DFT results

According to PBEsol on HSE06 geometries, a W-on-Zr substitution in monoclinic zirconium dioxide (charge 0, spin 1, about C1 symmetry, nucleus: Zr with 7 O at 2.05 to 2.28 Å, 3.44 Å from the atom with the most spin) (remark: hardly checked against measurements for such a metal; the isotropic part lacks core polarization) has an axial hyperfine parameter b of ⁹¹Zr (defined by A∥ = a + 2b) of -0.42 MHz.